Calculated properties

When Ti4MoIr5 in P4/mmm is calculated with hybrid DFT (HSE06) (remark: doubtful: it includes the strain energy of another functional's geometry), the formation energy is -0.84 eV/atom.
When Ge(As) (site 3 of 3) in CuAu3Ba2As4 in C222, orthorhombic (1 in 12) is calculated with DFT (r2SCAN), the substitution energy is 0.44 eV.